At the r²SCAN+rVV10 level, La8As3Te4Se in R-3m, rhombohedral shows a band centre from the Fermi level (filled shells, As 4p) of -2.69 eV, an electrons per atom (filled shells, Te 5s) of 1.6, a band centre from the Fermi level (filled shells, Te 5s) of -11.97 eV, an electrons per atom (filled shells, Te 5p) of 4.4, a band centre from the Fermi level (filled shells, Te 5p) of -3.67 eV and an electrons per atom (filled shells, Se 4p) of 4.5.
According to r²SCAN+rVV10, Pd3InSb8 in R-3 has a band centre from the Fermi level (filled shells, Sb 5s) of -9.22 eV, an electrons per atom (filled shells, Sb 5p) of 3.2 and a band centre from the Fermi level (filled shells, Sb 5p) of -3.04 eV.
According to DFT (r2SCAN), BaAg2BS4 in I-42m, tetragonal has a band centre from the Fermi level (filled shells, S 3p) of -2.89 eV.
At the r²SCAN+rVV10 level, La6AsP5 in C2/m, monoclinic shows a band centre from the Fermi level (filled shells, As 4p) of -1.45 eV, an electrons per atom (filled shells, P 3p) of 4.0 and a band centre from the Fermi level (filled shells, P 3p) of -1.53 eV.
At the r²SCAN+rVV10 level, BiHfSe in C2/m, monoclinic shows a band centre from the Fermi level (filled shells, Se 4p) of -3.81 eV.
At the r²SCAN+rVV10 level, La4SiAsTe2 in P2/m, monoclinic shows a band centre from the Fermi level (filled shells, Te 5p) of -3.48 eV.
According to DFT (r2SCAN), LaScMn2Si2C in Cm, monoclinic has a band centre from the Fermi level (filled shells, Mn 3d) of -2.77 eV, an electrons per atom (filled shells, Si 3p) of 3.2, a band centre from the Fermi level (filled shells, Si 3p) of -3.05 eV, an electrons per atom (filled shells, C 2p) of 3.4 and a band centre from the Fermi level (filled shells, C 2p) of -3.13 eV.
At the r²SCAN+rVV10 level, La4BiTe3 in R-3m shows a band centre from the Fermi level (filled shells, Bi 6p) of -2.35 eV, an electrons per atom (filled shells, Te 5s) of 1.6, a band centre from the Fermi level (filled shells, Te 5s) of -12.23 eV, an electrons per atom (filled shells, Te 5p) of 4.4 and a band centre from the Fermi level (filled shells, Te 5p) of -4.00 eV.